DFT results

[DFT-r2SCAN] Ga10 Ge1 O20 Sr3 (C2/m): electron mass parallel to the b-axis = 0.33 m₀, electron effective mass me* at 5° from c = 0.34 m₀, mn* at 5° to the bc-plane normal = 0.36 m₀